{"compound": "KRbS(001)", "space_group": "Pnma, #62", "system": "9.4 Å thick film", "method": "HSE06", "ionization energy [eV]": 3.39}